Computed values

1. GaAlAs2 (P-4m2) with Si on 3.12% of the As sites (6.8×10²⁰ cm⁻³), ordered alloy, periodic array of neutral dopants, at the undoped r2SCAN lattice, no spin-orbit coupling: TASK on r2SCAN geometries (remark: not checked against measurements) Fermi level below the valence band edge (undoped host with as many holes in rigid bands) 0.192 eV, density of states at the Fermi level (undoped host with as many holes in rigid bands) 5.7e+21 per eV per cm³
2. F-43m GaAs with [Hg_Ga] = 1.4×10²¹ cm⁻³ (6.25% of Ga sites), non-SOC calculation, ordered array of neutral impurities, host at its undoped r2SCAN lattice constants: TASK on r2SCAN geometries (remark: not checked against measurements) Fermi level below the valence band edge (undoped host with as many holes in jellium) 0.362 eV
3. V-doped 2H-MoSe₂ (P63/mmc) with 4.17% of Mo sites substituted (6.7×10²⁰ cm⁻³), bulk layered compound, periodic impurities in the neutral charge state, lattice vectors from r2SCAN+rVV10 before doping, SOC off: HSE06 on r2SCAN+rVV10 geometries (remark: not checked against measurements; the sampled k-points may miss some valleys) Fermi level below the valence band edge 0.274 eV, Fermi level below the conduction band edge 1.590 eV
4. Cd-doped GaAlAs₂ (P-4m2, 1.4×10²¹ cm⁻³, 12.5% of Ga sites substituted), ordered alloy, periodically repeated neutral dopants, lattice constants fixed at the undoped r2SCAN values, no SOC: LAK on r2SCAN geometries (remark: not checked against measurements) Fermi level below the valence band edge (undoped host with as many holes in jellium) 0.284 eV
5. Si₃Ge (space group P-4m2) in which Be replaces 6.25% of the Ge atoms (7.5×10²⁰ cm⁻³), ordered alloy, periodically repeated neutral dopants, lattice constants fixed at the undoped r2SCAN values, no SOC: DFT (r2SCAN) (remark: not checked against measurements) Fermi level below the valence band edge 0.408 eV, Fermi level below the conduction band edge 0.898 eV
6. c-BN:C (F-43m) with C_N on 6.25% of N sites, 5.3×10²¹ cm⁻³, non-SOC calculation, ordered array of neutral impurities, host at its undoped r2SCAN lattice constants: TASK on r2SCAN geometries (remark: not checked against measurements) Fermi level below the valence band edge (undoped host with as many holes in rigid bands) 0.521 eV, density of states at the Fermi level (undoped host with as many holes in rigid bands) 1.6e+22 per eV per cm³
7. Be-doped Si (Fd-3m, 3.12 at.% substitutional Be, 1.5×10²¹ cm⁻³), non-SOC calculation, ordered array of neutral impurities, host at its undoped r2SCAN lattice constants: DFT (r2SCAN) (remark: not checked against measurements; the Fermi level is uncertain) Fermi level below the valence band edge 0.653 eV, Fermi level below the conduction band edge 1.290 eV
8. GaSb:Zn (F-43m, N_Zn = 2.7×10²⁰ cm⁻³, 1.56% of Ga sites), neutral dopant repeated periodically, cell clamped at the dopant-free r2SCAN+rVV10 lattice, SO coupling ignored: DFT (r2SCAN) (remark: not checked against measurements) Fermi level below the valence band edge (undoped host with as many holes in jellium) 0.163 eV
9. GaAlAs₂ (space group P-4m2) in which Mg replaces 6.25% of the Al atoms (6.8×10²⁰ cm⁻³), ordered alloy, periodically repeated neutral dopants, lattice constants fixed at the undoped r2SCAN values, no SOC: DFT (r2SCAN) (remark: not checked against measurements) Fermi level below the valence band edge (undoped host with as many holes in rigid bands) 0.186 eV, density of states at the Fermi level (undoped host with as many holes in rigid bands) 5.9e+21 per eV per cm³
10. GaSb (F-43m) with Zn on 3.12% of the Ga sites (5.5×10²⁰ cm⁻³), periodic array of neutral dopants, at the undoped r2SCAN+rVV10 lattice, no spin-orbit coupling: LAK on r2SCAN geometries (remark: not checked against measurements) Fermi level below the valence band edge (undoped host with as many holes in rigid bands) 0.255 eV, density of states at the Fermi level (undoped host with as many holes in rigid bands) 3.4e+21 per eV per cm³
11. F-43m BAs with [C_As] = 2.3×10²¹ cm⁻³ (6.25% of As sites), non-SOC calculation, ordered array of neutral impurities, host at its undoped r2SCAN lattice constants: LAK on r2SCAN geometries (remark: not checked against measurements) Fermi level below the valence band edge 0.566 eV, Fermi level below the conduction band edge 2.279 eV
12. InP:Mn (F-43m, N_Mn = 6.1×10²⁰ cm⁻³, 3.12% of In sites), supercell with periodic neutral dopants, lattice constants from r2SCAN+rVV10 for the undoped host, -43m site, no spin-orbit: TASK on r2SCAN geometries (remark: not checked against measurements) Fermi level below the valence band edge 0.095 eV, Fermi level below the conduction band edge 1.915 eV